Crystal  Symmetry  System  Functional  Remark  Defect formation enthalpy ΔH_f [eV]
Y4Al2O9  P21/c  neutral Y vacancy, site 4e at 0.16 0.62 0.58, Y-rich  r2SCAN  -  14.42
2H ε-GaSe  -  neutral V_Ga defect, 2g site at (0, 0, 0.08), under Ga-rich conditions  r2SCAN+rVV10  -  2.54
tetragonal LaOF  P4/nmm  neutral O vacancy, O-rich  r2SCAN  -  7.13
Tb₆Er₂YSc₃  C2/m  neutral V_Y defect, μ_Y at the Y-rich limit  r2SCAN  Another defect let the crystal relax to a form that is 16 meV per atom lower, so the crystal is unstable at 0 K, and these numbers are for the undistorted form  1.67